DFT results

When tetrakis(dimethylamido)hafnium adsorbed on a full inhibitor layer of (3-aminopropyl)triethoxysilane (bound by APTES → SiC7H18NO2* + C2H5O*; 1.3 per nm²), less one molecule per cell, on clean (110) surface of tungsten (A = 1.48 nm² per cell) is calculated with r2SCAN+rVV10 (remark: the inhibitors move aside, over an unknown barrier), the closest Hf···W contact, Hf of the molecule to W of the surface is 3.13 Å, the closest N···W contact, N of the molecule to W of the surface is 2.24 Å, the height of the precursor Hf atom above the topmost heavy atom of the undisturbed layer is -1.7 Å and the net Bader charge on the adsorbed molecule is -0.32 e.